| crystal | symmetry | theory | result |
|---|---|---|---|
| Er2Cr4O15 | P-3 | r2SCAN+U | density ρ 3.69 g cm⁻³ |
| PbSn2Br6 | R-3 | r2SCAN+rVV10 | formation energy -0.86 eV atom⁻¹ |